WC predicts that MgZnSiGeO₆ (No. 8) (remark: doubtful: it includes the strain energy of another functional's geometry) has an E_form of -2.1 eV atom⁻¹.
GGA-PBEsol predicts that CaGa₄O₇ (No. 15) has an E_form of -2.1 eV atom⁻¹.
PET-OMat-S (machine-learned potential) predicts that Sr₂Ir₂CuSi₃ (No. 38) has an E_form of -0.7 eV atom⁻¹.
PET-OMAD-S (machine-learned potential) gives MgCd₂ZnTeS₃ (No. 8) an E_form of -0.7 eV atom⁻¹.